{"formula": "c-In2O3", "case": "In vacancy defect, charge state 0, total spin 1/2, In site with CN = 6 (avg. In–O 2.19 Å), point group ≈ C2", "xc": "r²SCAN on HSE06 geometries", "total indium spin population [electrons]": -0.01, "total oxygen spin population [electrons]": 1.01}
{"formula": "underdense amorphous InGaZnO4 of density 5.24 g/cm³", "case": "Ga atom (bonded to 4 O; 3.78 Å from the defect) at an O vacancy holding one H (charge -1; as H on metal; the missing O was bonded to 1 In, 2 Ga and 1 Zn; nearest metals Zn at 1.6 Å, In at 2.0 Å, Ga at 2.3 Å, In at 3.2 Å and Ga at 3.4 Å)", "xc": "r²SCAN", "remark": "not checked against measurements; a learned potential made the glass; it may ionize in a larger cell; metals trap two of the electrons, and in HSE06 such forms are almost never as stable as charge +1; without the cell's charged background, about 0.2 eV higher per unit of positive charge; with the core hole its sign may differ", "initial-state ΔBE(Ga 1s) vs. the Ga mean in the defect-free film [eV]": -0.03, "Ga 1s binding energy shift in the initial-state approximation, relative to the same atom without the defect [eV]": -0.01}
{"formula": "ZrCl4 adsorbed on TiN(111), with a full layer of NH in the places of the next N", "case": "coverage 1.08 per nm², intact", "xc": "rev-vdW-DF2", "remark": "an idealized termination", "length of the shortest adsorbate-to-surface Zr-N bond [Å]": 2.31}
{"formula": "surface reaction CHCHCC_ads → CHCC_ads + CH_ads over Ru(10-15)", "xc": "harmonic transition-state theory on RPBE//rev-vdW-DF2", "log10 of the forward rate coefficient in s⁻¹ at 200 °C": 2.9, "log10 of the forward rate coefficient in s⁻¹ at 300 °C": 4.8, "log10 of the forward rate coefficient in s⁻¹ at 400 °C": 6.1, "log10 of the backward rate constant in site⁻¹ s⁻¹ at 300 °C and unit coverages": 2.3}